SnNbScC (No. 186) / r2SCAN / bulk modulus 135 GPa
Cr3GaMn2Se8 (No. 166) / r2SCAN / bulk modulus 72 GPa
Ca2NCl (No. 166) / r2SCAN / bulk modulus 65 GPa
Ga(SO4)F (P-1) / r2SCAN / bulk modulus 68 GPa
Ru3NbTa2 (No. 51) / r2SCAN / bulk modulus 262 GPa
Y2S3 (No. 167) / r2SCAN+rVV10 / bulk modulus 78 GPa
Ni4YSi (No. 65) / r2SCAN / bulk modulus 169 GPa
Ga3Pd4La2Si (No. 115) / r2SCAN / bulk modulus 111 GPa
Al2Ca5P6 (No. 55) / r2SCAN / bulk modulus 63 GPa
AgCu7 (No. 123) / r2SCAN / bulk modulus 152 GPa
RuCoTaSc (No. 99) / r2SCAN / bulk modulus 166 GPa
Sn2Zn4La3 (No. 12) / r2SCAN / bulk modulus 62 GPa
CoMnNb (No. 74) / r2SCAN / bulk modulus 178 GPa
wurtzite CdO / r2SCAN / bulk modulus 100 GPa [observed: CdO (monteponite, Fm-3m): bulk modulus = 148 GPa (298 K, isothermal, K' fixed at 4)]
In2RhNi (No. 123) / r2SCAN / bulk modulus 153 GPa
BiPt2Y2 (No. 127) / r2SCAN / bulk modulus 101 GPa
Rh6CaGe3Sb (No. 187) / r2SCAN / bulk modulus 176 GPa
BaO3 (No. 41) / r2SCAN / bulk modulus 54 GPa
Ga3RuSc3Si2 (No. 189) / r2SCAN / bulk modulus 115 GPa
Ga4Ru5Mo (No. 123) / r2SCAN / bulk modulus 237 GPa
Nb2TaSc3C6 (No. 12) / r2SCAN / bulk modulus 238 GPa
Ti6C5 (C2/m) / r2SCAN / bulk modulus 215 GPa
Au4Sr3 (No. 71) / r2SCAN / bulk modulus 48 GPa
Fe2BaAsP (No. 107) / r2SCAN / bulk modulus 62 GPa